Q: What does r2SCAN+rVV10 give for Cs4Si4Te3Se7 (space group Cc)?
A: The V/N is 36.8 A^3/atom.